Within hybrid DFT (HSE06), calcium dicarbide(310) surface in I4/mmm, No. 139 (top layer CaC₂, then CaC₂, from the bulk band edges) is found to have an electron affinity of 3.40 eV.